Simulation summary

With DFT-r2SCAN, we obtain for iridium diphosphide [P2$_1$/c] a calculated E$_g$ (direct) of 1.686 eV.
With MN12-SX, we obtain for copper zinc germanium sulfide [Fmm2] a calculated E$_g$ of 1.46 eV. As measured, Cu2ZnGeS4 (wurtz-stannite, Pmn21) has a band gap of 2.07 eV (indirect, E parallel to a, extrapolated to 0 K, polarised optical absorption).
Calculations on Fe$_4$Cr$_2$Mg$_2$B$_7$C [C2/m] (dopants on mutually distant sites) with DFT-PBEsol yield a mean density of states in a window of roughly ±0.4 eV centred on E$_F$ of 0.527 states/eV per atom, a spin polarisation of the electronic states near the Fermi level of -10.68 %, a net magnetic moment of the simulation cell (spin only) of 8.068 μ_B, a largest on-site spin moment of 1.100 μ_B and a defect pairing energy (negative when pairing is favourable) of -0.008 eV.
With DFT-r2SCAN, we obtain for the (110) surface of TiRu3P2 [Pmc21] (9.8 Å film) a surface energy γ of 2.29 J/m^2.